Simulation summary

Compound	Symmetry	Method	Remark	Alloy formation enthalpy from the Fmmm parent compounds K2Pt3Te4 and K2Pd3Te4 [meV per atom]
monoclinic K2Pd2PtTe4	C2/m, no. 12	r2SCAN+rVV10+SOC	doubtful: the cell and its end members may not have kept one structure	-0.077